* Ta3Mn8Ga (space group P3m1): r2SCAN 5d orbital population per Ta atom (occupied states) 4.1, EF-referenced center of mass of the occupied Ta 5d partial DOS -2.36 eV, 3d orbital population per Mn atom (occupied states) 5.8, EF-referenced center of mass of the occupied Mn 3d partial DOS -2.57 eV, 4s orbital population per Ga atom (occupied states) 1.2, EF-referenced center of mass of the occupied Ga 4s partial DOS -7.39 eV